Computed values

[Boltzmann equation in r²SCAN+rVV10] Be3PoTe2 (P3m1, #156), temperature: 300: mean phonon thermal conductivity κ_ph at 300 K calculated using r2SCAN with van der Waals corrections = 42.0 W/m·K, lowest directional κ_L at 300 K (r2SCAN, phonon BTE) = 26.96 W/m·K, highest-to-lowest directional ratio of lattice thermal conductivity κ_l at 300 K obtained by solving the BTE with r2SCAN force constants = 1.84, mean relative phonon linewidth at 300 K (BTE, r2SCAN) = 0.31 %, fractional contribution of intermode tunnelling to κ_ph at T = 300 K from the phonon Boltzmann equation in r2SCAN = 0.26 %
[r²SCAN, intrinsic part, bands filled at 300 K] PoTe (Cmcm, #63): spin Hall conductivity (r2SCAN) = 166 ħ/e S/cm